Simulation summary

Q: What does r2SCAN+rVV10 give for a freestanding ZrO2 membrane with (001) faces and 6 cation layers, derived from the polar oIII polymorph (Pca2_1) (polar axis ∥ c, biaxial strain ε = +1.5%, 1 × (OH⁻ on the +P face, H⁺ on the −P face) added per 27 Å² surface cell) (remark: not checked against measurements)?
A: The ⟨M–O⟩ bond length of 2-coordinated O at the negative polar (P⁻) termination is 2.02 Å, the average partial charge (Bader) of O with cation coordination number 2 at the negative polar surface is -1.24 e, the ⟨M–O⟩ bond length of 3-coordinated O at the negative polar (P⁻) termination is 2.19 Å, the average partial charge (Bader) of O with cation coordination number 3 at the negative polar surface is -1.35 e, the ⟨M–O⟩ bond length of 4-coordinated O at the negative polar (P⁻) termination is 2.19 Å and the average partial charge (Bader) of O with cation coordination number 4 at the negative polar surface is -1.34 e.